Simulation summary

## originally bare a-Al2O3 slab with 0.9 S atoms/nm² substituted on O sites, A = 1.11 nm² per surface cell
HSE06//r²SCAN+rVV10 results
remark: one patch of a glass that a learned potential made
energy of the highest occupied electronic state in the slab's upper half, with the vacuum level at zero: -6.94 eV
E_CBM − E_vac for the slab's top half: -2.86 eV